First-principles data

hydroxylated α-cristobalite SiO2(101) (single silanols, 4.9 OH/nm²), reaction Zn-O-H* + Zr(NMe2)4 → Zn-O-Zr(NMe2)3* + HNMe2 (next cycle's ligand exchange; following O-H* + ZnMe2 → O-ZnMe* + CH4 and then O-ZnMe* + H2O → O-Zn(OH)* + CH4; the grafted Zn is bonded to one O and one OH of the surface), 1.63 nm² surface cell by transition-state theory on r2SCAN+rVV10 (remark: this method missed its lab check on barriers; a barrierless path may exist; the products lie above the transition state) → log10 of the rate constant (s⁻¹) for reaction from the adsorbed state at 100 °C 9.8, log10 of the rate constant (s⁻¹) for reaction from the adsorbed state at 200 °C 10.4, log10 of the rate constant (s⁻¹) for reaction from the adsorbed state at 300 °C 10.8, log10 of the rate constant (s⁻¹) for reaction from the adsorbed state at 400 °C 11.1